First-principles data

Q: What does r²SCAN+rVV10 give for KGaTe2 in I-42d?
A: The crystallographic density D$_x$ is 4.29 g cm⁻³, the E$_{compound}$ − E$_{competing}$ phases is 51 meV atom⁻¹ and the cohesive energy E$_c$ is 3.01 eV/atom.

Q: What does DFT-r2SCAN give for Tb$_2$RhAl$_4$Si$_2$ in I4/mmm?
A: The crystallographic density D$_x$ is 5.78 g cm⁻³, the E$_{compound}$ − E$_{competing}$ phases is -23 meV atom⁻¹ and the DOS at E$_F$ is 0.26 per eV per atom.

Task: estimate the DFT-PBEsol result for Cu$_8$Mg$_4$Ge$_4$Te$_{15}$Cl in Cm.
Answer: crystallographic density D$_x$ 5.34 g cm⁻³, E$_{compound}$ − E$_{competing}$ phases 86 meV atom⁻¹ and DOS at E$_F$ 0.29 per eV per atom

Task: estimate the DFT-r2SCAN result for Hf2Pd2In in P4/mbm.
Answer: crystallographic density D$_x$ 12.01 g cm⁻³, E$_{compound}$ − E$_{competing}$ phases 10 meV atom⁻¹, cohesive energy E$_c$ 5.34 eV/atom and DOS at E$_F$ 0.47 per eV per atom

Q: What does DFT-r2SCAN give for Hf2Cu2Ga3 in I4/mmm?
A: The crystallographic density D$_x$ is 10.32 g cm⁻³, the E$_{compound}$ − E$_{competing}$ phases is 266 meV atom⁻¹, the cohesive energy E$_c$ is 4.31 eV/atom and the DOS at E$_F$ is 0.47 per eV per atom.

Task: estimate the r²SCAN+rVV10 result for Pr$_{12}$Ni$_6$Sb in Im$\bar{3}$.
Answer: crystallographic density D$_x$ 7.03 g cm⁻³, E$_{compound}$ − E$_{competing}$ phases 14 meV atom⁻¹ and DOS at E$_F$ 1.03 per eV per atom

Q: What does DFT-r2SCAN give for Bi$_8$VSb$_7$O$_{32}$ in P$\bar{1}$?
A: The crystallographic density D$_x$ is 8.19 g cm⁻³, the E$_{compound}$ − E$_{competing}$ phases is 25 meV atom⁻¹ and the cohesive energy E$_c$ is 4.27 eV/atom.

Q: What does HSEsol give for Rb16K7Rh8SnCl48 in Cm?
A: The crystallographic density D$_x$ is 2.77 g cm⁻³ and the E$_{compound}$ − E$_{competing}$ phases is 19 meV atom⁻¹.